With band alignment in G0W0 (on r²SCAN's bands), we obtain for the (100) face of tetragonal γ-LiAlO$_{2}$ an ionisation energy by G0W0 of 9.05 eV and an electron affinity by G0W0 at the most stable face of 0.76 eV.